When the conversion of H$_{2}$O$_{2}$ and GeF$_{3}$(NH$_{2}$) to NH$_{3}$ and GeF$_{3}$(OOH) in an aqueous medium (1 M undissociated species in pure water, implicit solvent only) is calculated with ωB97M-V/C-PCM//B3LYP-D4 (remark: checked against only a few measurements), the Δ$_{r}$G(25 °C) is 27.9 kJ mol⁻¹. We ran r2SCAN+rVV10 on an F atom (in a molecule with no bond to the surface; bonded to Cl; accepting an H bond from O; one of 2 alike) of intact adsorbed ClF3 on (101)-oriented α-cristobalite SiO$_{2}$ with surface concentrations of 2.4 × 10¹⁴ OSi(CH3)3/cm² and 2.4 × 10¹⁴ OH/cm² (coverage = 0.61/nm2) (remark: one of several forms of this termination; at best metastable, as a reacted form is lower) and found that its r(F-Cl) is 1.78 Å, its H···A contact length of the accepted hydrogen bond (D = O) is 1.78 Å and its vertical position with respect to the top non-H surface atom prior to adsorption is -1.9 Å. When an O atom (bonded to 1 Ga and 3 Zn at 1.82 to 2.13 Å) in amorphous Ga-Zn-O with Ga:Zn = 1:1 (defect-free, melt-quenched sample 5) is calculated with DFT (r2SCAN) (remark: such values missed their lab check; a learned potential made the glass; the sign means little, as η is near 1), the ¹⁷O quadrupole coupling constant (C_Q) is 1.05 MHz and the EFG asymmetry parameter η is 0.93. We ran HISS on a Si dangling bond (backed by two Si and one O) with As in place of the Si near the interface of HfSiO4 on Si(001) (0.6 Å into the Si from interface 2, the lower (001) face of Si against HfSiO4) (remark: one site in one model; not checked against measurements) and found that its passivation reaction energy (negative if exothermic) exchanging atoms with grey As and Si (Fermi level at mid-gap of Si) is -0.10 eV.